Within DFT-PBEsol, orthorhombic MgSiSbAs (space group No. 24) is found to have a volume of 26.4 Å³/atom.

Ba2PdSe (space group R-3m) was studied in hybrid DFT (HSE06), where its computed widest gap near the Fermi level equals 1.107 eV and its computed gap between filled and empty levels equals 1.107 eV.